Computed values

TaVMoP3 in P-6 by PET-OMAD-S (machine-learned potential) → E_f -0.91 eV atom⁻¹
CaZn2Sb2 in P-3m1 by rev-vdW-DF2 (remark: doubtful: it includes the strain energy of another functional's geometry) → E_f -0.45 eV atom⁻¹